With transition-state theory on r2SCAN+rVV10, we obtain for a single Ru adatom at an A step (with a square microfacet) of Cu(111) (remark: this method missed its lab check on barriers; the adatom is metastable, as it's lower once it enters or rearranges the surface) a Γ_hop per path for step descent at 25 °C of 0.0059 s⁻¹, a Γ_hop per path for step descent at 100 °C of 5.1 s⁻¹, a Γ_hop per path for step descent at 250 °C of 11000 s⁻¹ and a Γ_hop per path for step descent at 400 °C of 790000 s⁻¹.